Simulation summary

Within hybrid DFT (HSE06), Sc5CuSe6S2 [R3m] ((0001) in-plane biaxial strain of -1%) is found to have a calculated Eg of 1.95 eV.
NbIr2Ni [Cmcm] was studied in DFT (r2SCAN), where its calculated Eg equals 0.00 eV.
Within optB88-vdW, CaCuFeGe2 [I-4m2] (remark: not the ground state) is found to have a calculated Eg of 0.00 eV.
PbMn2F6 [P-31m] was studied in LMBJ, where its calculated Eg equals 5.24 eV.
LaSc2O4 [Cmcm] was studied in r2SCAN-L, where its calculated Eg equals 0.00 eV.
Within hybrid DFT (HSE06), In3Ba2SrAsSb2 [Amm2] is found to have a calculated Eg of 0.00 eV.
Within hybrid DFT (HSE06), Ca2Li5Al2 [P4/mmm] is found to have a calculated Eg of 0.00 eV.
Within r2SCAN+rVV10, Nb3VCr2Co2 [Cmmm] is found to have a calculated Eg of 0.00 eV.
Within HSE12s, CaMgCu2P2 [P-3m1] (remark: doubtful) is found to have a calculated Eg of 0.25 eV.
Within DFT (PBEsol), Pb2RuBiO6 [Fm-3m] is found to have a calculated Eg of 0.00 eV.
Within DFT (PBEsol), MgZnO2 [P3m1] is found to have a calculated Eg of 1.70 eV. When Mg0.5Zn0.5O (alloy) is measured, the band gap is 4.5 eV (film).
Within optB86b-vdW, Sr2Pt3AuGa4 [P-4m2] ((001) in-plane biaxial strain of +1%) is found to have a calculated Eg of 0.00 eV.
Within hybrid DFT (HSE06), CrSCl [Pmmn] (biaxially strained by +1% in the (001) plane, cell otherwise fixed) is found to have a calculated Eg of 1.71 eV.
Within PBEsol+D3(BJ), cubic K3AlF6 (starting from the Fm-3m structure) is found to have a calculated Eg of 6.70 eV.
Within DFT (PBEsol), CaGeS2O8 [R-3m] is found to have a calculated Eg of 3.46 eV.
Within hybrid DFT (HSE06), HfTiNbGe [P4mm] is found to have a calculated Eg of 0.00 eV.
Within hybrid DFT (HSE06), Ge3Se2S [Amm2] ((001) in-plane biaxial strain of -0.8%) is found to have a calculated Eg of 0.00 eV.
Within HSE06+D3, Pt3NiS8 [R-3m] ((10-10) in-plane biaxial strain of +2.4%) is found to have a calculated Eg of 0.89 eV.
Au5NiSb [P4/mmm] was studied in LAK, where its calculated Eg equals 0.00 eV.
La6Sb3PSe2 [C2/m] (on the lattice of La6As3PSe2) was studied in hybrid DFT (HSE06), where its calculated Eg equals 0.00 eV.
Ca3HfTiO7 [I4mm] was studied in evGW0@r2SCAN, where its calculated Eg equals 4.21 eV.
Mg2Zn5O7 [Imm2] (Imm2-type order, 48% pairs of dissimilar atoms) was studied in SOGGA, where its calculated Eg equals 1.12 eV.
Na6CdSn2 [C2/m] ((100) in-plane biaxial strain of -3%) was studied in PBEsol+D3, where its calculated Eg equals 0.00 eV.
Ba4Mg3Al [P4/mmm] was studied in rMS-RPBEl, where its calculated Eg equals 0.00 eV.